{"formula": "manganese vanadium silicide Mn3V9Si4", "sg": "Pm-3m", "xc": "MACE-MPA-0 (machine-learned potential)", "remark": "doubtful: the cell and its end members may not have kept one structure", "formation energy referenced to the Fm-3m phases of Mn3Si and V3Si [meV/atom]": 32.78}